Computed values

alpha-quartz SiO2 [P3221], Y on Si's site, charge +1, spin 1, about C1 symmetry, nucleus: O with 1 Si at 1.67 Å and 1 Y at 2.38 Å, 2.84 Å from the atom with the most spin by HSE (remark: a lower, rearranged state exists) → principal ¹⁷O hyperfine value (smallest in size) 40.2 MHz, principal ¹⁷O hyperfine value (middle in size) 40.7 MHz, principal ¹⁷O hyperfine value (largest in size) -155 MHz, core-polarization part of the isotropic ¹⁷O hyperfine coupling 54.4 MHz
m-HfO$_{2}$, silicon-for-hafnium substitution paired with the oxygen vacancy, charge +1, spin 1/2, on the O site with 3 Hf at a mean 2.08 Å, about C1 symmetry, nucleus: O with 4 Hf at 2.16 to 2.29 Å, 5.89 Å from the atom with the most spin by HSE (remark: this charge is never the stable one) → principal ¹⁷O hyperfine value (smallest in size) -18.0 MHz, principal ¹⁷O hyperfine value (middle in size) -18.1 MHz, principal ¹⁷O hyperfine value (largest in size) -22.5 MHz, core-polarization part of the isotropic ¹⁷O hyperfine coupling 0.79 MHz
α-Al$_{2}$O$_{3}$, iron-for-aluminum substitution, charge +1, spin 1, about C1 symmetry, nucleus: O with 3 Al at 1.88 to 2.02 Å and 1 Fe at 1.90 Å, 1.9 Å from the atom with the most spin by HSE → principal ¹⁷O hyperfine value (smallest in size) -2.20 MHz, principal ¹⁷O hyperfine value (middle in size) 6.78 MHz, principal ¹⁷O hyperfine value (largest in size) -7.69 MHz, core-polarization part of the isotropic ¹⁷O hyperfine coupling -1.38 MHz
β-Ga$_{2}$O$_{3}$ [C2/m], gallium vacancy, charge +2, spin 3/2, on the Ga site with 4 O at a mean 1.84 Å, about C1 symmetry, nucleus: O with 3 Ga at 1.87 to 2.01 Å, 4.83 Å from the atom with the most spin, mean of 2 alike by HSE (remark: a lower, rearranged state exists; the state is in doubt; the ground state is unsure) → principal ¹⁷O hyperfine value (smallest in size) 10.8 MHz, principal ¹⁷O hyperfine value (middle in size) 11.0 MHz, principal ¹⁷O hyperfine value (largest in size) -69.1 MHz, core-polarization part of the isotropic ¹⁷O hyperfine coupling 23.0 MHz
m-ZrO$_{2}$, carbon-for-oxygen substitution, charge +2, spin 1, on the O site with 3 Zr at a mean 2.09 Å, about C1 symmetry, nucleus: O with 4 Zr at 2.13 to 2.32 Å, 2.58 Å from the atom with the most spin by HSE (remark: this charge is never the stable one; the ground state is unsure) → principal ¹⁷O hyperfine value (smallest in size) -8.21 MHz, principal ¹⁷O hyperfine value (middle in size) -8.37 MHz, principal ¹⁷O hyperfine value (largest in size) -16.9 MHz, core-polarization part of the isotropic ¹⁷O hyperfine coupling 1.95 MHz
HfSiO$_{4}$ [I4$_{1}$/amd], fluorine-for-oxygen substitution, charge 0, spin 1/2, about Cs symmetry, nucleus: O with 1 Si at 1.61 Å and 2 Hf at 2.17 Å, 1.61 Å from the atom with the most spin by HSE (remark: this charge is never the stable one) → principal ¹⁷O hyperfine value (smallest in size) -56.6 MHz, principal ¹⁷O hyperfine value (middle in size) -57.9 MHz, principal ¹⁷O hyperfine value (largest in size) -85.1 MHz, core-polarization part of the isotropic ¹⁷O hyperfine coupling 5.89 MHz
ZnO, zinc vacancy paired with an interstitial hydrogen atom, charge 0, spin 1/2, about C1 symmetry, nucleus: O with 3 Zn at 2.00 to 2.01 Å, with the most spin by HSE → principal ¹⁷O hyperfine value (smallest in size) 69.8 MHz, principal ¹⁷O hyperfine value (middle in size) 70.1 MHz, principal ¹⁷O hyperfine value (largest in size) -299 MHz, core-polarization part of the isotropic ¹⁷O hyperfine coupling 106 MHz
ordered Hf$_{0.5}$Zr$_{0.5}$O$_{2}$ [Pc], oxygen interstitial paired with an oxygen interstitial, polar orthorhombic phase, Hf and Zr in alternate (001) planes, charge +1, spin 1/2, about C1 symmetry, nucleus: O with 2 Zr at 2.07 to 2.18 Å and 1 Hf at 2.08 Å, 2.64 Å from the atom with the most spin by HSE (remark: this charge is never the stable one) → principal ¹⁷O hyperfine value (smallest in size) -1.38 MHz, principal ¹⁷O hyperfine value (middle in size) -1.48 MHz, principal ¹⁷O hyperfine value (largest in size) -12.8 MHz, core-polarization part of the isotropic ¹⁷O hyperfine coupling 2.95 MHz
bixbyite In2O3 [Ia-3], N on O's site, charge 0, spin 1/2, about C1 symmetry, nucleus: O with 4 In at 2.15 to 2.25 Å, 2.89 Å from the atom with the most spin by HSE → principal ¹⁷O hyperfine value (smallest in size) 0.02 MHz, principal ¹⁷O hyperfine value (middle in size) -0.59 MHz, principal ¹⁷O hyperfine value (largest in size) -19.4 MHz, core-polarization part of the isotropic ¹⁷O hyperfine coupling 5.00 MHz
β-Si$_{3}$N$_{4}$, carbon-for-silicon substitution paired with an interstitial oxygen atom, charge -1, spin 1/2, about C1 symmetry, nucleus: O with 1 C at 1.22 Å, part of the defect, 4.3 Å from the atom with the most spin by HSE (remark: this charge is never the stable one) → principal ¹⁷O hyperfine value (smallest in size) 0.15 MHz, principal ¹⁷O hyperfine value (middle in size) -0.18 MHz, principal ¹⁷O hyperfine value (largest in size) 0.23 MHz, core-polarization part of the isotropic ¹⁷O hyperfine coupling -0.03 MHz
rutile SnO2 [P42/mnm], vacancy of Sn next to interstitial H, charge -2, spin 1/2, about C1 symmetry, nucleus: O with 2 Sn at 2.07 to 2.10 Å, with the most spin by HSE → principal ¹⁷O hyperfine value (smallest in size) 81.6 MHz, principal ¹⁷O hyperfine value (middle in size) 85.7 MHz, principal ¹⁷O hyperfine value (largest in size) -317 MHz, core-polarization part of the isotropic ¹⁷O hyperfine coupling 114 MHz
rutile GeO$_{2}$, nitrogen-for-oxygen substitution paired with an interstitial hydrogen atom, charge +1, spin 1/2, about Cs symmetry, nucleus: O with 3 Ge at 1.89 to 1.91 Å, 2.66 Å from the atom with the most spin, mean of 2 alike by HSE → principal ¹⁷O hyperfine value (smallest in size) -2.71 MHz, principal ¹⁷O hyperfine value (middle in size) -3.03 MHz, principal ¹⁷O hyperfine value (largest in size) -14.2 MHz, core-polarization part of the isotropic ¹⁷O hyperfine coupling 2.63 MHz
rutile TiO$_{2}$, iron-for-titanium substitution, charge -2, spin 2, about D2h symmetry, nucleus: O with 2 Ti at 1.86 Å and 1 Fe at 2.10 Å, 2.1 Å from the atom with the most spin, mean of 4 alike by HSE → principal ¹⁷O hyperfine value (smallest in size) -7.32 MHz, principal ¹⁷O hyperfine value (middle in size) -8.33 MHz, principal ¹⁷O hyperfine value (largest in size) -12.3 MHz, core-polarization part of the isotropic ¹⁷O hyperfine coupling 0.95 MHz
InGaZnO$_{4}$ [P2/m], magnesium-for-zinc substitution paired with an oxygen interstitial, Ga and Zn ordered in rows, charge +1, spin 1/2, about Cs symmetry, nucleus: O with 1 O at 1.33 Å, 1 Mg at 2.12 Å and 1 In at 2.23 Å, part of the defect and with the most spin, mean of 2 alike by HSE → principal ¹⁷O hyperfine value (smallest in size) 41.0 MHz, principal ¹⁷O hyperfine value (middle in size) 44.6 MHz, principal ¹⁷O hyperfine value (largest in size) -208 MHz, core-polarization part of the isotropic ¹⁷O hyperfine coupling 68.8 MHz